Simulation summary

ωB97X-D3(BJ) run on gaseous WH2F3⁻, singlet, anion of: trifluorodihydridotungsten (remark: a ground state's spin is unsure) finished: central atom–ligand distance d(W–H) = 1.718 Å, smallest tungsten–fluorine internuclear separation (central atom to ligand) = 1.878 Å, longest W–F distance from the central atom to a ligand = 1.986 Å, smallest fluorine–tungsten–fluorine angle = 88 degrees, largest angle subtended at W by two F atoms = 176 degrees, min ∠F-W-H = 91 degrees
ωB97X-V run on product adduct in the gas-phase ligand-exchange reaction of WCl5 with Zn(C2H5)2 to give W(C2H5)Cl4 and Zn(C2H5)Cl, S = 1/2 finished: length of the extra tungsten-hydrogen bond connecting the two reaction partners = 2.27 Å, W-H MBO (additional reactant–reactant bond) = 0.16, Cl···Zn separation in the shorter of the additional bonds joining the reactants = 2.46 Å, Cl–Zn Mayer bond order (shorter extra bond linking the reactants) = 0.40, length of the longer additional bond between the reactants (Cl-Zn) = 2.57 Å, MBO(Cl–Zn) for the longer additional inter-reactant bond = 0.29
ωB97X-D3(BJ) run on reactant complex of the gas-phase ligand exchange WH2Cp2 + Al(CH3)2Cl → WHCp2Cl + AlH(CH3)2, spin-zero state finished: distance between the W and H atoms whose bond is broken in the reaction = 1.70 Å, W–H Mayer BO (bond cleaved in the reaction) = 0.73, distance between the Al and Cl atoms whose bond is broken in the reaction = 2.20 Å, Al–Cl Mayer BO (bond cleaved in the reaction) = 0.99, tungsten–chlorine distance for the bond that the reaction forms = 4.19 Å, Mayer bond order for the tungsten–chlorine bond established in the course of the reaction = 0.02